DD-PBE0 + transition-state theory with r2SCAN prefactors predicts that H at an interstitial site in low-density amorphous InGaZnO4, ρ = 5.53 g cm⁻³ (168-atom sample no. 1) (remark: a learned potential made the glass; the activation energy is too high, to judge by measurements) has an activation energy of the defect's diffusivity at charge +1, 100 to 400 °C of 1.16 eV and a lg(D_0 / cm² s⁻¹), charge state +1, Arrhenius fit over 100–400 °C of -1.0.
GGA-PBEsol predicts that the band of the antisymmetric C-H stretch of CH3 bonded to C (2 modes per cell) at the reacting site after the step O-H* + Si(nPr)(OMe)3 → O-Si(nPr)(OMe)2* + MeOH on SiO2(101) (α-cristobalite, 4.9 single silanols/nm²) (1.6 nm² cell) (remark: such values missed their lab check in r2SCAN+rVV10; the product may have lower forms) has an intensity-weighted band centre (harmonic) of 3021 1/cm.